Simulation summary

- Cl⁻ production by DEA to gas-phase SbCl$_2$Br with SbClBr as the neutral fragment: CCSD(T)//ωB97X-D3(BJ) (remark: not checked against measurements) thermodynamic energy threshold E$_{thr}$ at 0 K -0.21 eV
- amorphous indium gallium zinc oxide with an atomic ratio of In:Ga:Zn = 10:1:1, In atom (bonded to 6 O; to 5 O without the defect; 2.90 Å from the defect) at interstitial H (charge +1; as a hydroxyl; nearest metals In at 2.5 Å, In at 2.6 Å, In at 2.8 Å, In at 2.9 Å and In at 2.9 Å): HSE06 on r2SCAN geometries (remark: such values missed their lab check, which had only other elements; a learned potential made the glass; the structure isn't a minimum in HSE06; includes a lasting rearrangement of the glass) ¹¹⁵In quadrupolar coupling constant C_Q -402 MHz
- bixbyite dysprosium oxide, Mg substitutional on Dy, Wyckoff 8a site, 6-fold coordinated by O, mean neighbour distance 2.28 Å: DFT-r2SCAN number of unpaired electrons outside 4f shells in charge state +1 0.0, number of unpaired electrons outside 4f shells in charge state 0 1, number of unpaired electrons outside 4f shells in charge state -1 0.0
- rutile SnO2 (P42/mnm), P on O's site: DFT-HSE06 (remark: this charge state isn't settled) distance between P and its nearest neighbor Sn in the 0 charge state 2.33 angstrom, P displacement from the ideal lattice site, charge state 0 0.41 angstrom
- uncoated TiN(100) substrate, ordered monolayer of the carboxylic acid C13H26O2 (R-COOH → RCOO* + ½ H2, R = dodecyl), 3.74 molecules per square nanometre, with 1 in the computational cell: rev-vdW-DF2 (remark: this kind of calculation missed its lab check; such changes were mostly too negative) work function change upon coating 0.16 eV
- one Mo atom on free-standing graphene with a divacancy whose 4 rim atoms are each terminated by one H, at its landing site: r2SCAN+rVV10 (remark: this method missed its lab check) out-of-plane distance from the center plane of the sheet 2.56 angstrom
- O vacancy close to the interface of polar 4H-SiC surfaces with nitrided SiO$_2$, in a-SiO$_2$ at a distance of 4.3 Å from interface 2, where the 4H-SiC (000$\bar{1}$) C face meets nitrided SiO$_2$, at a position bonded to 2 Si: DFT-r2SCAN (remark: one site in one model; one charge is only metastable; the same calculation in HSE06 missed its lab check) ε(+1/0) − E$_{VBM}$, 4H-SiC -0.95 eV
- Pt/a-ZrO$_2$/Pt metal–insulator–metal (MIM) stack with (111) electrode faces, int. 1: DFT-r2SCAN (remark: one small model of the interface) number of Pt-O bonds per unit area across the electrode/oxide interface 5.0 per nm², mean length of Pt-O bonds joining the electrode to the oxide 2.10 angstrom, number of Pt-Zr bonds per unit area across the electrode/oxide interface 6.9 per nm², mean length of Pt-Zr bonds joining the electrode to the oxide 3.04 angstrom
- gas-phase reaction B(OiPr)3 → BH(OiPr)2 + Me2CO: ωB97M(2)//PBE0-D3(BJ) (remark: not checked against measurements) enthalpy of activation at 298 K (one step) 276.1 kJ/mol
- gaseous Ru(C4H6)(CO)2, name: (butadiene)dicarbonylruthenium: binary-encounter-Bethe (BEB) theory on Hartree-Fock orbitals with an ωB97M-V threshold (remark: not checked against measurements; Hartree-Fock's electronic state may differ from DFT's) 10 eV total electron ionisation (EI) cross-section 0.378 Å², 12 eV total electron ionisation (EI) cross-section 1.25 Å², 15 eV total electron ionisation (EI) cross-section 2.96 Å², 20 eV total electron ionisation (EI) cross-section 6.50 Å², 30 eV total electron ionisation (EI) cross-section 12.6 Å², 50 eV total electron ionisation (EI) cross-section 18.0 Å²
- gallium nitride, vacancy–vacancy defect pair (V$_{\mathrm{N}}$–V$_{\mathrm{Ga}}$), charge +2, spin 1, about Cs symmetry, nucleus: N with 3 Ga at 1.92 to 1.93 Å, with the most spin, mean of 2 alike: r2SCAN on HSE06 geometries (remark: in a test radical the isotropic part was over 25% off the all-electron value) ¹⁴N isotropic hyperfine coupling constant 29.1 MHz, ¹⁴N anisotropic hyperfine constant b (A∥ = a + 2b) 17.8 MHz
- the reaction SiClCH2CHCH2* → SiCH2CHCH2* + Cl* on Ni-terminated δ-Ni2Si(100) (axes b < a < c): RPBE//rev-vdW-DF2 barrier height from the adsorbed reactant to the transition state 0.36 eV
- the gas-phase protolysis In(CH3)3 + HI → In(CH3)2I + CH4: PW6B95-D3(BJ)//ωB97X-D3(BJ) (remark: the same calculation in ωB97M-V missed its lab check on activation energies) H(TS) − H(separated reactants) at 298 K on the singlet (S = 0) surface 5.7 kJ/mol
- gas-phase ion-pair formation e⁻ + Ru(allyl)Cl(CO)2 → Ru(allyl)(CO)2⁺ + Cl⁻ + e⁻: ωB97M-V//ωB97X-D3(BJ) (remark: not checked against measurements) thermodynamic energy threshold E$_{thr}$ at 0 K 6.72 eV
- amorphous In-Zn mixed oxide with a molar In-to-Zn ratio of 1:1, Zn atom (bonded to 4 O; 3.19 Å from the defect) at interstitial H (charge +1; as a hydroxyl; nearest metals Zn at 2.3 Å, Zn at 2.5 Å, In at 2.6 Å, Zn at 2.9 Å and In at 2.9 Å): DFT-r2SCAN (remark: such values missed their lab check; a learned potential made the glass) C_Q (e²qQ/h) of ⁶⁷Zn 13.4 MHz, EFG asymmetry parameter η 0.77
- C15 Al$_2$Sc: RPBE (remark: not checked against measurements) squared Drude plasma energy 15.6 eV²